Simulation summary

* tetragonal TiLaCsO4 in P4/nmm: DFT-PBE net magnetic moment μ 0.0 μ_B/atom
* tetragonal SnCdRaTe4 in I-4: DFT-HSE06 theoretical smallest direct gap 1.16 eV